{"compound": "Si2GeC", "space_group": "P-4m2", "method": "DFT-PBE", "remark": "doubtful: the cell and its end members may not have kept one structure", "mixing enthalpy with respect to F-43m SiGe and F-43m SiC [meV atom⁻¹]": 428.1}
{"compound": "Si4Ge3C", "space_group": "P-43m", "method": "DFT-r2SCAN", "remark": "doubtful: it includes the strain energy of another functional's geometry", "mixing enthalpy with respect to F-43m SiGe and F-43m SiC [meV atom⁻¹]": 283.6}
{"compound": "cubic Si4GeC3", "space_group": "P-43m", "method": "DFT-PBEsol", "remark": "doubtful: it includes the strain energy of another functional's geometry", "mixing enthalpy with respect to F-43m SiGe and F-43m SiC [meV atom⁻¹]": 391.1}